DFT results

An O atom (bonded to 3 Ga; 2.87 Å from the defect) (the lower in coupling of 2 such) at an O vacancy holding one H (charge +1; as H on metal; the missing O was bonded to 3 Ga and 1 Zn; nearest metals Ga at 1.7 Å, Ga at 2.1 Å, Ga at 2.3 Å, Zn at 2.8 Å and Ga at 3.5 Å) in amorphous Ga-Zn oxide (Ga:Zn = 5:1) was studied in DFT (r2SCAN) (remark: such values missed their lab check; a learned potential made the glass), where its C_Q (e²qQ/h) of ¹⁷O equals 5.51 MHz and its quadrupolar asymmetry parameter η_Q equals 0.26. An O atom (bonded to 3 In and 1 Zn; 3.39 Å from the defect) at an O vacancy holding one H (charge +1; as H on metal; the missing O was bonded to 4 In; nearest metals In at 2.0 Å, In at 2.2 Å, In at 2.2 Å, In at 2.3 Å and Ga at 3.3 Å) in amorphous In-Ga-Zn oxide (In:Ga:Zn = 3:2:1) was studied in DFT (r2SCAN) (remark: such values missed their lab check; a learned potential made the glass; the sign means little, as η is near 1), where its C_Q (e²qQ/h) of ¹⁷O equals -1.26 MHz and its quadrupolar asymmetry parameter η_Q equals 0.96. Within DFT (r2SCAN), an O atom (bonded to 2 Ga; 2.91 Å from the defect) at an O vacancy (charge 0; the missing O was bonded to 2 Ga and 1 Zn; nearest metals Ga at 1.5 Å, Ga at 1.6 Å, Zn at 2.7 Å, Ga at 3.0 Å and Ga at 3.5 Å) in a-In–Ga–Zn–O with cation ratio In:Ga:Zn = 1:4:1 (remark: such values missed their lab check; a learned potential made the glass) is found to have a C_Q (e²qQ/h) of ¹⁷O of -4.92 MHz and a quadrupolar asymmetry parameter η_Q of 0.70. Within HSE06 on r2SCAN geometries, an O atom (bonded to 2 In and 1 Ga; 3.43 Å from the defect) at interstitial H (charge -1; as a hydroxyl; nearest metals Ga at 2.3 Å, Ga at 2.3 Å, Ga at 2.7 Å, In at 2.8 Å and In at 2.9 Å) in a-In–Ga–Zn–O with cation ratio In:Ga:Zn = 2:3:1 (remark: such values missed their lab check; a learned potential made the glass; metals trap two of the electrons, and in HSE06 such forms are almost never as stable as charge +1) is found to have a C_Q (e²qQ/h) of ¹⁷O of 5.55 MHz.